First-principles data

At the GGA-PBEsol level, OsPdP in F-43m shows a density of states within about 0.2 eV of the Fermi energy of 0.368 states/eV per atom and a mean Fermi velocity ⟨vF⟩ of 8.227 10⁵ m/s.
At the GGA-PBEsol level, Pt2Pb3Se2Te3 in R3m shows a density of states within about 0.2 eV of the Fermi energy of 0.427 states/eV per atom.
At the MS2 level, Sc2SiAl in Pmma shows a density of states within about 0.2 eV of the Fermi energy of 0.718 states/eV per atom.
According to HSE, Cu2Al7 in P-31m (remark: doubtful) has a density of states within about 0.2 eV of the Fermi energy of 0.263 states/eV per atom.